Calculated properties

Task: estimate the HSE06-D3(BJ)//r2SCAN+rVV10 result for the etch step (*O)3Si(CH3) + HF(g) + NH3(g) → (*O)3SiF + CH4(g) + NH3(g) (HF replacing CH3, with NH3 as the proton's relay) on amorphous SiO2 with 4.1 × 10¹⁴ Si-CH3 groups/cm² (at the Si that starts bonded to O at 1.62, O at 1.64, O at 1.67 and C at 1.85 Å, whose 1.85 Å bond breaks, 1.45 nm² cell) (remark: not checked against measurements; one patch of a glass that a learned potential made; one site of one small amorphous model).
Answer: pre-reaction coadsorption energy of the two molecules (negative values indicate binding) -1.06 eV